Calculated properties

Q: What does PBEsol give for PtTiZr<sub>2</sub>Si<sub>4</sub> (Pm)?
A: The mean distance from the Pt site to its 10 nearest neighbours is 2.728 Å.